Calculated properties

Formula & Space group & Case & Method & Theoretical band gap [eV] \\
\hline
C15 CaAl2 & Fd-3m & +1% biaxial strain in the (001) plane & LDA & 0.0 \\